Simulation summary

Task: estimate the r²SCAN result for pyrochlore Gd₂Hf₂O₇.
Answer: elongation of the equilibrium shape 1, flatness of the equilibrium shape 1, mean surface energy of the equilibrium shape 1.303 J/m², formation energy of a 5 nm particle -3.659 eV per atom and sphericity of the equilibrium shape 0.93

Task: estimate the r2SCAN+rVV10 result for K₂HgSnSe₄ (space group I4̄2m, No. 121).
Answer: density 5.27 g/cm³, energy above competing phases -27 meV/atom and cohesive energy 2.97 eV/atom
Experiment gives K2HgSnSe4 (tetragonal) a density of 5.237 g/cm³ (X-ray density).

Task: estimate the HSE06+D3 result for Nd₃Au₃Bi₄ (space group I4̄3d, No. 220) (remark: 4f moments left out).
Answer: net magnetic moment 0.00 μB/atom

Task: estimate the r²SCAN result for Y₆GaSi₂ (space group Immm, No. 71).
Answer: mean energy of a set of vacancies 1.58 eV

Task: estimate the r²SCAN result for Ta₂Nb₂Pd (space group I4/mmm, No. 139).
Answer: net magnetic moment 0.00 μB/atom

Task: estimate the r2SCAN+rVV10 result for a (112̄) slab of CaZn₂Si₂ (space group C2/m, No. 12).
Answer: surface energy 0.89 J/m2

Task: estimate the r²SCAN result for KGe₃As₃ (space group Pnma, No. 62).
Answer: volume 26.9 Å³/atom

Q: What does r²SCAN give for ZB GaAs?
A: The elongation of the equilibrium shape is 1, the flatness of the equilibrium shape is 1, the share of the equilibrium shape on its main form of face is 97 %, the mean surface energy of the equilibrium shape is 0.725 J/m², the formation energy of a 5 nm particle is -0.318 eV per atom and the sphericity of the equilibrium shape is 0.91.
Measurements on it find a surface energy of 0.87 J/m² ((110) face, fracture energy, fracture experiments).

Task: estimate the HSE result for double perovskite Ba2ScNbO6 (space group Fm-3m).
Answer: theoretical least direct gap 4.23 eV and theoretical band gap with spin-orbit coupling 4.20 eV

Task: estimate the r²SCAN result for Y₂FeAl₈ (space group P4/mmm, No. 123).
Answer: bulk modulus 87 GPa

Q: What does r²SCAN give for ScPtAl (space group Pnma, No. 62)?
A: The volume is 17.5 Å³/atom.

Task: estimate the r2SCAN+rVV10 result for ZnInON (space group Pca21).
Answer: bulk modulus 141 GPa

Q: What does r²SCAN give for a (0001) slab of ThIr₂O₆ (space group P3̄1m, No. 162)?
A: The surface energy is 1.17 J/m2.

Q: What does r²SCAN give for a (110) slab of blossite (Cu₂V₂O₇)?
A: The surface energy is 0.49 J/m2.

Task: estimate the r²SCAN result for a (001) slab of ZrPtGe₂ (space group P4/nmm, No. 129).
Answer: surface energy 1.35 J/m2

Q: What does r²SCAN give for Al₃₁BN₃₂ (space group P4̄3m, No. 215)?
A: The shear modulus is 134 GPa and the Young's modulus is 333 GPa.

Task: estimate the the study of a defect (r2SCAN, against HSE06's band edges) result for an interstitial Li atom in chalcopyrite ZnGeSb₂.
Answer: defect's formation energy in mid-gap, under the growth that favours it 0.57 eV and interstitial's formation energy in mid-gap, from its element -0.50 eV

Task: estimate the r²SCAN result for CuTe8S7O32 (space group P1).
Answer: volume 15.7 Å³/atom

Q: What does r²SCAN give for a (011) slab of Cu₂SiSeS₂ (space group Imm2, No. 44) (remark: may be polar)?
A: The surface energy is 0.42 J/m2.

Q: What does r²SCAN give for a (210) slab of ZrFeSb (space group F4̄3m, No. 216)?
A: The surface energy is 1.56 J/m2.

Q: What does HSE give for ilmenite MgSnO₃?
A: The theoretical band gap is 4.59 eV.
When MgSnO3 (phase not stated) is measured, the optical gap is 3.38 eV (film, direct allowed, spray-deposited from 1:1 Mg:Sn solution, annealed at 500 C, Tauc plot).

Q: What does HSE06, as a correction to r2SCAN+rVV10 give for a (0001) slab of alpha-Al₂O₃ (remark: about 0.6 eV more on a face of like energy)?
A: The ionisation energy by HSE06 is 7.39 eV and the electron affinity by HSE06 is -0.77 eV.
When Al2O3 (phase not stated) is measured, the electron affinity is 1.92 eV.

Q: What does r2SCANh give for Zn₁₁GeMo₁₂O₄₈ (space group C2, No. 5) (no spin)?
A: The density is 5.81 g/cm³.

Q: What does r²SCAN give for ZrAgIn (space group F4̄3m, No. 216)?
A: The bulk modulus is 100 GPa.

Task: estimate the r2SCAN+rVV10 result for CaZrV2O8 (space group I-4m2).
Answer: formation energy -3.10 eV/atom

Q: What does r2SCAN+U give for Sm₂V₂O₇ (space group Fd3̄m, No. 227)?
A: The shear modulus is 88 GPa and the Young's modulus is 230 GPa.

Q: What does r²SCAN give for a (110) slab of Zn₃BeTe₄ (space group P4̄3m, No. 215)?
A: The surface energy is 0.33 J/m2.

Q: What does r²SCAN give for CoNiAs₂ (space group P3̄m1, No. 164)?
A: The bulk modulus is 151 GPa.

Q: What does r2SCAN+U+rVV10 give for ZnMnGeO₄ (space group Pnma, No. 62)?
A: The bulk modulus is 133 GPa.

Task: estimate the GGA-PBEsol result for Hf₂VAl₃ (space group R3̄m, No. 166).
Answer: largest atomic moment 0.92 μB, magnetisation 0.00 T, size of the spin polarisation at Fermi level 0.00 % and lead of parallel spins over the best other order -22 meV per magnetic atom

Q: What does band alignment (HSE06, as a correction to r2SCAN+rVV10) give for a (110) slab of ordered ZnSn₀.₅Ge₀.₅P₂ (space group I4̄, No. 82) (remark: about 0.4 eV more on a face of like energy)?
A: The margin for making hydrogen at pH 7 by HSE06 is 0.28 eV.

Q: What does r²SCAN give for Cd₂Ru₃O₈ (space group C2/m, No. 12)?
A: The shear modulus is 41 GPa and the Young's modulus is 114 GPa.